First-principles data

compound & space group & system & theory & remark & result \\
\hline
Ni3Ge2 & #166 & - & PBEsol+DMFT & - & largest screened d-shell local moment in the paramagnetic phase 0.064 Bohr magnetons; max. d-shell μ_inst 0.995 Bohr magnetons; mass enhancement m*/m 1.283 \\
Sn4Si4C5Ge3 & #1 & - & DFT-r2SCAN & - & lattice parameter along the a axis 3.595 Å; cell length b 6.397 Å; c lattice constant 12.16 Å \\
Zr4RuRh & #123 & - & PET-OMAD-S (machine-learned potential) & - & frequency of the lowest Γ-point optical mode (negative values denote imaginary frequencies) 73.81 1/cm \\
CsMgTlF4 & I4mm & - & DFT-PBEsol & doubtful & electron band mass 0.61 m_e \\
Sr2Pt4PdGa3 & #115 & - & mBEEF & - & density of electronic states g(E) within roughly 0.4 eV on either side of the Fermi level 0.436 states/eV per atom \\
LiNbIrAl & F-43m & neutral Li-on-Ir antisite, 32-atom cell & WC & - & computed energy gap between occupied and unoccupied states 0.000 eV \\
ZnAu2F8 & #14 & Ag substituting for Zn, substituted fraction x = 1/4 & DFT-r2SCAN & - & total spin magnetic moment of the cell 1 Bohr magnetons; largest local spin magnetic moment μ_spin 0.559 Bohr magnetons \\
SrCaAuN(110) surface & #63 & t_film = 10.8 Å & SCAN & doubtful: it includes the strain energy of another functional's geometry & surface formation energy 1.07 J/m2 \\
Sr2IrZn & #160 & neutral antisite Ir on the Zn sublattice, 28-atom supercell, referenced to the pure elements & MACE-MPA-0 (machine-learned potential) & - & defect formation energy 0.29 eV \\
VPt2Pd6 & #69 & neutral Pt vacancy defect, 27-atom supercell, referenced to the pure elements & DFT-r2SCAN & - & defect formation energy 1.28 eV \\
FeCo3Pd2 & #164 & - & DFT-HSE06 & - & density of electronic states g(E) within roughly 0.2 eV on either side of the Fermi level 0.463 states/eV per atom; spin polarisation of the electronic states near the Fermi level -53.68 %; largest local spin magnetic moment μ_spin 3.245 Bohr magnetons \\
Ba2CuP2O8(001) surface & #12 & t_film = 13.2 Å & DFT-PBEsol & not the ground state & computed band gap 0.47 eV \\
Nb5Si2P & #69 & neutral Nb vacancy defect (4-fold site), supercell of 32 atoms & WC & - & density of electronic states g(E) within roughly 0.4 eV on either side of the Fermi level 0.474 states/eV per atom \\
In4GaAsSb4 & #119 & - & DFT-r2SCAN & - & formation energy per atom -0.25 eV/atom \\
ZrNbMn2(110) surface & #225 & t_film = 8.7 Å & DFT (LDA) & - & computed band gap 0.00 eV \\
MnNi2Al3 & - & (110) surface slab, approximately 8 Å thick, with Ga on the outermost Al sites & PBEsol+DMFT & - & largest screened d-shell local moment in the paramagnetic phase 3.029 Bohr magnetons; max. d-shell μ_inst 3.287 Bohr magnetons \\
Pt2Cu & I4/mmm & (001) surface, 22.3 Å film & DFT-PBEsol & - & workfunction 5.81 eV \\
Mg13Ag2 & P-1 & Cu substituting for Ag, 1 in 6 & DFT (LDA) & - & density of electronic states g(E) within roughly 0.4 eV on either side of the Fermi level 0.359 states/eV per atom \\
CaAgAsO4(100) surface & #82 & t_film = 8.4 Å & DFT-r2SCAN & - & conduction band minimum below the vacuum level 3.65 eV \\
Mg6SSe5(010) surface & #12 & t_film = 11.5 Å & optB86b-vdW & doubtful: it includes the strain energy of another functional's geometry & surface formation energy 0.89 J/m2 \\
CuAl5(110) surface & #47 & t_film = 11.2 Å & mBEEF & doubtful: it includes the strain energy of another functional's geometry & surface formation energy 0.82 J/m2 \\
La5Ga2Sn & I4/mcm & - & DFT-PBEsol & - & density of electronic states g(E) within roughly 0.4 eV on either side of the Fermi level 1.224 states/eV per atom \\
Rb3K2CuAsP & #160 & - & PET-OMat-S (machine-learned potential) & - & formation energy per atom -0.28 eV/atom \\
Pb4SnS4Se & #12 & neutral S vacancy defect (next to 6 Pb), 30-atom supercell, referenced to the pure elements & DFT (LDA) & doubtful: it includes the strain energy of another functional's geometry & defect formation energy 2.94 eV \\